{"formula": "Bi on W's site in amorphous W64B20N16", "case": "mean over sites", "xc": "PBEsol on r²SCAN geometries", "remark": "not checked against measurements; a learned potential made the glass; some hops end in hardly any well; only 1 site gave a value; sites were chosen for an easy hop of the host's atom", "migration barrier into a neighboring W vacancy [eV]": 0.01, "difference in vacancy-mediated diffusion activation energy from W self-diffusion, taken as barrier difference less vacancy binding energy [eV]": -2.12}